{"compound": "Cu₂Hg₀.₂₅Mn₀.₇₅SiSe₄", "space_group": "Pmn2₁, No. 31", "system": "random mixed crystal", "method": "DFT (r2SCAN)", "energy of mixing [meV per atom]": 0.9, "interaction parameter Ω [eV per shared site]": 0.040, "net spin magnetic moment per atom [μB/atom]": 0.00, "crystallographic density Dx [g/cc]": 5.33, "V/V_Vegard − 1 [%]": 0.0}
{"compound": "Lu₂Ge₂O₇", "space_group": "P-1, No. 2", "system": "self-trapped hole (STH)", "method": "DFT (r2SCAN)", "trapping energy [eV]": 0.93, "level position above the VBM [eV]": 2.26, "strain energy of the distorted lattice [eV]": 1.33, "hopping activation energy Ea [eV]": 0.47}
{"compound": "ZnCu₂SiSe₃S(110) slab", "space_group": "Cm, No. 8", "system": "half a plane of Se termination above Zn and, on the other side, half a plane of Se termination above Cu", "method": "DFT (r2SCAN)", "mean surface energy γ [J m-2]": 0.57, "unoccupied surface-state position below the conduction band edge [eV]": 0.47, "half the trace of the mean surface stress tensor (tensile positive) [N/m]": 0.0}
{"compound": "KNa2O(OH)", "space_group": "I4mm", "system": "interstitial O", "method": "r2SCAN with HSE06 band edges", "remark": "further charges may be stable", "charge-state transition level (0/2-) referenced to the VBM [eV]": 2.65, "charge-state transition level (0/2-) under the CBM [eV]": 1.20}
{"compound": "Sn₃Zr₅S(0001) slab", "space_group": "P6₃/mcm, No. 193", "system": "Zr (out of Zr₂S) termination above Zr₃Sn₃ and, on the other side, ZrS (out of Zr₂S) termination above Zr₃Sn₃", "method": "DFT (r2SCAN)", "mean surface energy γ [J m-2]": 1.52, "half the trace of the mean surface stress tensor (tensile positive) [N/m]": 1.1}
{"compound": "Zn4Te3Se", "space_group": "P-43m", "system": "neutral Se vacancy, Se-rich", "method": "r2SCAN+rVV10", "formation energy before relaxation [eV]": 4.60, "variation of the total magnetic moment [μB]": 0.0}
{"compound": "HfSc₅N₄(100) slab", "space_group": "C2/m, No. 12", "system": "Sc₂N termination above ScHfN₂", "method": "DFT (r2SCAN)", "mean tensile surface stress (τ11 + τ22)/2 [N/m]": 1.8}
{"compound": "HfTa5C4", "space_group": "C2/m", "system": "(001) surface, ending in half a plane of Ta over Ta and C", "method": "DFT (r2SCAN)", "mean tensile surface stress (τ11 + τ22)/2 [N/m]": 1.2}
{"compound": "CdZr₄P₆O₂₄(0001) slab", "space_group": "R-3, No. 148", "system": "Zr termination above 3 O", "method": "DFT (r2SCAN)", "mean tensile surface stress (τ11 + τ22)/2 [N/m]": 2.8}
{"compound": "NbO₂(110) slab", "space_group": "I4₁/a, No. 88", "system": "O termination above O and Nb, from the bulk band edges", "method": "DFT (r2SCAN)", "electron affinity [eV]": 3.93}
{"compound": "BaP₃", "space_group": "C2/m, No. 12", "system": "substitutional germanium impurity at the phosphorus site (Ge_{P}), Wyck. 4i, x/a = 0.41, y/b = 0, z/c = 0.02", "method": "hybrid DFT (HSE06)", "charge-state transition level (+/0) referenced to the VBM [eV]": 0.03, "donor ionization energy (+/0) [eV]": 1.14, "acceptor ionization energy (0/-) [eV]": 0.41, "charge-state transition level (0/-) under the CBM [eV]": 0.76}
{"compound": "BiBa₆Se₄(100) slab", "space_group": "Cmcm, No. 63", "system": "0.5 Bi (out of BiBa6Se4) termination above Ba6Bi0.5Se4 (out of BiBa6Se4) and BiBa6Se4", "method": "r2SCAN+rVV10", "mean tensile surface stress (τ11 + τ22)/2 [N/m]": 0.2}
{"compound": "C₄H₆Mn₂O₆(10-2) slab", "space_group": "P2₁/c, No. 14", "system": "H termination above O", "method": "r2SCAN+U+rVV10", "magnetization integrated within the sphere around each topmost Mn atom [μB]": 4.12}
{"compound": "barytocalcite BaCaC₂O₆(10-1) slab", "system": "O termination above BaCO", "method": "DFT (r2SCAN)", "surface energy [J m-2]": 0.56}
{"compound": "HfO1.958Se0.042", "space_group": "P21/c", "system": "random alloy", "method": "DFT (r2SCAN)", "heat of formation [eV/atom]": -3.71}
{"compound": "Sr₃Ge₂As₄(010) slab", "space_group": "P2₁/c, No. 14", "system": "Sr₂As termination above As, from the bulk band edges", "method": "r2SCAN+rVV10", "electron affinity [eV]": 3.09}
{"compound": "InRu₂Y₂(001) slab", "space_group": "Immm, No. 71", "system": "Y termination above Ru₂In", "method": "DFT (r2SCAN)", "surface energy [J m-2]": 1.35}
{"compound": "ordered Mg₀.₁₂₅Zn₀.₈₇₅O", "space_group": "Cm, No. 8", "system": "substitutional cobalt impurity at the magnesium site (Co_{Mg}), at the allowed chemical potentials that minimize its formation energy", "method": "r2SCAN with HSE06 band edges", "formation energy (EF = Eg/2) [eV]": 0.03}
{"compound": "CdCu₂GeTe₂S₂", "space_group": "C2, No. 5", "system": "substitutional erbium impurity at the cadmium site (Er_{Cd}), at the allowed chemical potentials that minimize its formation energy", "method": "r2SCAN with HSE06 band edges", "remark": "further charges may be stable", "energy of formation for net charge +1 with the electron chemical potential at the VBM [eV]": 1.17, "energy of formation for net charge 0 with the electron chemical potential at the VBM [eV]": 2.21, "energy of formation for net charge -1 with the electron chemical potential at the VBM [eV]": 3.08}
{"compound": "β-Si₃N₄", "system": "carbon–phosphorus complex (C_{N}–P_{Si})", "method": "DFT (r2SCAN)", "metastable acceptor ionization energy (0/-) [eV]": 4.69, "metastable charge-state transition level (-/2-) referenced to the VBM [eV]": 3.55}
{"compound": "Mg₃Cs₄H₁₀", "space_group": "Cmce, No. 64", "system": "magnesium interstitial (Mgᵢ), chemical potentials set by the host's decomposition products", "method": "r2SCAN with HSE06 band edges", "remark": "further charges may be stable", "formation energy (EF = Eg/2) [eV]": 1.46}
{"compound": "CrPS₄", "space_group": "C2/m, No. 12", "method": "r2SCAN+rVV10", "exfoliation energy [meV/Å^2]": 19.1, "exfoliation energy [meV per atom]": 61, "exfoliation energy from a more stable stacking [meV/Å^2]": 19.4, "ionization potential of the 2D sheet [eV]": 5.88}
{"compound": "Al₄Y₂Sr₆O₁₅(20-1) slab", "space_group": "C2, No. 5", "system": "half a plane of Sr termination above O, from the bulk band edges", "method": "hybrid DFT (HSE06)", "electron affinity [eV]": 0.06}
{"compound": "Sn₂Na₃ClF₆", "space_group": "R-3c, No. 167", "system": "hydrogen interstitial defect (Hᵢ), at the allowed chemical potentials that minimize its formation energy", "method": "r2SCAN with HSE06 band edges", "energy of formation for net charge +1 with the electron chemical potential at the VBM [eV]": -0.46, "energy of formation for net charge 0 with the electron chemical potential at the VBM [eV]": 1.96, "energy of formation for net charge -1 with the electron chemical potential at the VBM [eV]": 4.52}
{"compound": "ZrNi4In", "space_group": "F-43m", "system": "(110) surface, ending in half a plane of Ni over ZrNi2In", "method": "DFT (r2SCAN)", "mean tensile surface stress (τ11 + τ22)/2 [N/m]": 2.2}
{"compound": "ZnBaAsF(101) slab", "space_group": "P4/nmm, No. 129", "system": "As termination above ZnF, from the bulk band edges", "method": "hybrid DFT (HSE06)", "VBM depth below vacuum [eV]": 4.42}
{"compound": "Ba3CaIr2O9", "space_group": "C2/c", "system": "(010) surface, ending in half a plane of Ba2Ca2 over O", "method": "DFT (r2SCAN)", "work function [eV]": 2.40}
{"compound": "AlGa₂Sb₃", "space_group": "I-4m2, No. 119", "system": "substitutional silicon impurity at the gallium site (Si_{Ga}), at the allowed chemical potentials that minimize its formation energy", "method": "r2SCAN+rVV10 with HSE06 band edges", "formation energy (EF = Eg/2) [eV]": 0.88}
{"compound": "Cr₂Ba₂CsF₁₁(001) slab", "space_group": "I4/mmm, No. 139", "system": "half a plane of CsF termination above Cr", "method": "r2SCAN+U", "outward relaxation of surface F atoms relative to the slab center [Å]": -0.10, "outward relaxation of surface Cs atoms relative to the slab center [Å]": -0.19}
{"compound": "FeNbSb(110) slab", "space_group": "F-43m, No. 216", "system": "FeNbSb termination above FeNbSb", "method": "DFT (r2SCAN)", "mean tensile surface stress (τ11 + τ22)/2 [N/m]": 1.9}
{"compound": "Al₁₇O₂₁N₃", "space_group": "P1, No. 1", "system": "nitrogen antisite on the oxygen site (N_{O}), Wyckoff position 1a (0.15, 0.9, 0.17)", "method": "hybrid DFT (HSE06)", "remark": "further charges may be stable", "acceptor ionization energy (0/-) [eV]": 1.00, "charge-state transition level (0/-) under the CBM [eV]": 4.87}
{"compound": "BiSr₄I₅", "space_group": "C2/m, No. 12", "system": "substitutional lithium impurity at the strontium site (Li_{Sr}), 4i site at (0.5, 0, 0.76), under the growth conditions most favorable for the defect", "method": "r2SCAN+rVV10 with HSE06 band edges", "remark": "further charges may be stable", "formation energy (EF = Eg/2) [eV]": 0.54}